Ag3PSe4 (#31), (100)-oriented surface, film 7.8 angstroms in thickness / DFT-HSE06 / electron affinity 3.59 eV
bixbyite yttrium sesquioxide, Au replacing Y (Au(Y)) (site 1 of 2), substitution level 1/16 / DSH / calculated gap between filled and empty levels 4.151 eV / net spin moment of the cell 2 μB / largest spin moment on one atom 0.933 μB